{"compound": "Ge5C3", "space_group": "Cm, monoclinic", "system": "-1% biaxial strain in the (001) plane", "method": "optB88-vdW", "density of states within about 0.2 eV of the Fermi level [states/eV per atom]": 0.119}
{"compound": "Pb4SSe2Te", "space_group": "P2/m", "system": "-0.8% biaxial strain in the (001) plane", "method": "HISS+SOC", "remark": "doubtful: the gap is so narrow that the bands may be crossed or inverted", "calculated smallest direct gap [eV]": 0.137}
{"compound": "NaLaVO4", "space_group": "P4/nmm", "system": "-1.5% uniaxial strain along [001]", "method": "HSE12", "remark": "not the ground state", "net magnetic moment [μB/atom]": 0.14}
{"compound": "BeAu2SiTe4", "space_group": "I-4", "method": "r²SCAN", "remark": "doubtful", "mean electron effective mass [m_e]": 0.07}
{"compound": "Ga2InPSb2", "space_group": "P3m1, trigonal", "system": "at 4 GPa", "method": "HSE06", "calculated band gap [eV]": 0.00}
{"compound": "Ca2AgO6I", "space_group": "R3", "system": "+4.5% uniaxial strain along [1-100]", "method": "HSE06", "calculated smallest direct gap [eV]": 2.868}
{"compound": "ScAlN2", "space_group": "P2/m", "method": "TASK", "calculated smallest direct gap [eV]": 1.601}
{"compound": "reidite (ZrSiO4)", "space_group": "I41/a", "system": "at 10 GPa", "method": "HSE06", "calculated smallest direct gap [eV]": 6.197}
{"compound": "antimony(III) telluride", "space_group": "Cm, monoclinic", "method": "PET-OMAD-S+D3(BJ) (machine-learned potential)", "highest zone-centre vibration of the computed cell [cm⁻¹]": 172.3}
{"compound": "3R-indium monoselenide", "system": "at 2 GPa", "method": "rev-vdW-DF2", "volume [Å³/atom]": 28.0}
{"compound": "ordered Mg0.5Hg0.5Te", "space_group": "Pmn2_1, orthorhombic", "system": "at 3 GPa", "method": "r²SCAN+SOC", "volume [Å³/atom]": 32.2}
{"compound": "Ba3SiO", "space_group": "Imma, orthorhombic", "system": "at 3 GPa", "method": "r²SCAN", "remark": "without LO-TO splitting", "highest zone-center phonon frequency [cm-1]": 341}
{"compound": "Ba2ScO3F", "space_group": "P4/nmm", "method": "r²SCAN+D3(BJ)", "formation energy [eV/atom]": -3.61}
{"compound": "ordered LiMg0.5Zn0.5Bi", "space_group": "P-4m2, tetragonal", "system": "on the lattice of Li2MgZnSb2", "method": "PET-OMat-S (machine-learned potential)", "remark": "without LO-TO splitting", "highest zone-center phonon frequency [cm-1]": 337}
{"compound": "ZnMg2Se2Te", "space_group": "I-4m2, tetragonal", "system": "on the lattice of Cd2ZnSe2Te", "method": "PBEsol", "lowest optical phonon at the zone centre (negative if imaginary) [cm⁻¹]": 50.25}
{"compound": "WSSe", "space_group": "P-6m2, hexagonal", "system": "+2.4% shear strain between [1-100] and [0001]", "method": "r²SCAN+D3(BJ)", "lowest optical phonon at the zone centre (negative if imaginary) [cm⁻¹]": 22.79}